LDA gives wurtzite GaN co-doped with Sr (4.17% of cation sites) and Si (4.17% of cation sites) (stress-free, one quasi-random Ga44Sr2Si2N48 cell, single domain) (remark: not checked against measurements) a piezoelectric constant e33 of 0.80 C/m2, a piezoelectric constant e31 of -0.43 C/m2, a piezoelectric constant e15 of -0.35 C/m2 and an e31,eff of a substrate-clamped thin film of -0.65 C/m2.

r2SCAN+rVV10 gives Hf₀.₅Zr₀.₅O₂ (Pca2₁) doped with Ce at 25% of the cation sublattice (stress-free, one quasi-random Hf12Zr12Ce8O64 cell, single domain, axis 1 the long one and 3 along the polarization as counted from fluorite) (remark: not checked against measurements; functionals disagree widely) a piezoelectric constant e33 of -1.30 C/m2.

PBEsol predicts that polar o-ZrO₂ with 6.25% of the cations replaced by Y and 1.56% of the O sites left vacant as compensation ((111) film at -2% biaxial strain, one quasi-random Zr30Y2O63 cell, single domain, axis 1 the long one and 3 along the polarization as counted from fluorite) (remark: not checked against measurements) has a piezoelectric constant e33 of -1.90 C/m2, a piezoelectric constant e31 of -0.65 C/m2, a piezoelectric constant e32 of -1.85 C/m2, a piezoelectric constant e15 of -0.07 C/m2 and a piezoelectric constant e24 of 0.84 C/m2.

r2SCAN gives polar o-ZrO₂ with 6.25% of the cations replaced by Ni and 3.12% of the O sites left vacant as compensation (stress-free, one quasi-random Zr30Ni2O62 cell, single domain, axis 1 the long one and 3 along the polarization as counted from fluorite) (remark: not checked against measurements) a piezoelectric constant e33 of -0.78 C/m2, a piezoelectric constant e31 of -0.95 C/m2, a piezoelectric constant e32 of -1.44 C/m2, a piezoelectric constant e15 of -0.10 C/m2 and a piezoelectric constant e24 of 0.78 C/m2.